a-InGaZnO4 obtained at a quenching rate of 270 K ps⁻¹, O atom (bonded to 1 In and 2 Ga; 2.68 Å from the defect) at interstitial H (charge +1; as a hydroxyl; nearest metals Zn at 2.6 Å, In at 2.6 Å, In at 2.7 Å, Ga at 3.4 Å and Ga at 3.4 Å); HSE06 on r2SCAN geometries (remark: such values missed their lab check; a learned potential made the glass); ¹⁷O quadrupolar coupling constant C_Q 5.74 MHz